HSE06 ΔSCF on r2SCAN+rVV10 geometries gives a surface In atom (bonded to 3 O; 0.9 Å below the adsorbate-free surface's top heavy atom) beside reacted AlMe2Cl (split into CH3AlCl (on O) and CH3 (on O)) on pristine surface of amorphous InGaZnO4 (coverage 0.86 per nm²) (remark: its lab check passed, but had no case like this; one small patch, and a learned potential made the glass; its calibration, in a metal, may not carry over; other products may be lower) an In 3d5/2 binding energy (referenced to the vacuum level of the adsorbate-free surface, calibrated to one measured line) of 451.05 eV.